Calculated properties

We ran r2SCAN on HSE06 geometries on a tellurium atom occupying an oxygen lattice site in baddeleyite (ZrO2) (charge -1, spin 1/2, on the O site with 3 Zr at a mean 2.09 Å, about C1 symmetry, nucleus: Zr with 7 O at 2.06 to 2.26 Å, 3.22 Å from the atom with the most spin) (remark: hardly checked against measurements for such a metal; much of the isotropic part may be the PAW potential's error; the isotropic part is numerically unsure by about 3 MHz; the orbital term is left out, and may be large; the isotropic part lacks core polarization; in a test radical the isotropic part was over 25% off the all-electron value) and found that its isotropic component of the ⁹¹Zr hyperfine tensor is 8.45 MHz.